Compound & Case & Theory & Remark & Result \\
\hline
bare, unpassivated (001) surface of the monoclinic polymorph of ZrO2 & surface Zr atom (bonded to 6 O; 1.1 Å below the surface's top heavy atom; one of 4 alike) & PBEsol ΔSCF on r²SCAN+rVV10 geometries & its lab check passed, but had no case like this; the surface is metastable, as it has a lower form; its calibration, in a metal, may not carry over; less sure for a transition metal in a compound & Zr 3d5/2 binding energy (referenced to the vacuum level, calibrated to one measured line) 186.78 eV \\
SiO2 (amorphous, 4.1 surface OH per nm²) & Zr atom (bonded to 4 N, and to 2 O of the surface) of intact adsorbed Zr(NMe2)4, surface coverage 0.69 nm⁻² & HSE06 ΔSCF on r²SCAN+rVV10 geometries & its lab check passed, but had no case like this; one small patch, and a learned potential made the glass; the surface is metastable, as it has a lower form; its calibration, in a metal, may not carry over; at best metastable, as a reacted form is lower; less sure for a transition metal in a compound & Zr 3d5/2 core-electron binding energy (CEBE) from the adsorbate-free substrate's vacuum level on a scale anchored to one measured line 185.77 eV \\